First-principles data

crystal; symmetry; case; method; remark; result
Ca2MgS3; Cc; on the lattice of Ca2MgSe3; r²SCAN; without LO-TO splitting; maximum zone-center phonon frequency (no LO-TO splitting) 254 cm^-1
Hf2GaC; P6_3/mmc; -; GGA-PBEsol; without LO-TO splitting; maximum zone-center phonon frequency (no LO-TO splitting) 611 cm^-1
SrZnSi; P6_3/mmc; -; GGA-PBEsol; -; volume 23.1 Å³/atom
HfCuPd3Zn; R3m; on the lattice of HfMn3CuZn; r²SCAN; -; "mean nearest-neighbor separation 2.480 Å; avg. NN distance at the Pd site (6 neighbors) 2.373 Å"
chalcopyrite CuTlSe2; -; -; SevenNet-0 (machine-learned potential); -; frequency of the highest optical mode at Γ in the computed cell 172.8 cm^-1
2H-SiGe; -; -; GFN1-xTB (tight binding); -; frequency of the lowest Γ-point optical mode (negative values denote imaginary frequencies) 62.13 cm^-1
CaCo3SnGe; P-6m2; on the lattice of CaRh3SnGe; GGA-PBEsol; without LO-TO splitting; maximum zone-center phonon frequency (no LO-TO splitting) 243 cm^-1
Y3Tl3ZrTe8; R-3m; -; GGA-PBEsol; -; "modulus of rigidity (Hill average) 20.25 GPa; aggregate Young's modulus Y (VRH) 49.80 GPa; elastic stiffness constant C11 59.11 GPa; elastic stiffness constant C12 15.19 GPa; elastic stiffness constant C13 19.63 GPa; elastic stiffness constant C33 49.41 GPa"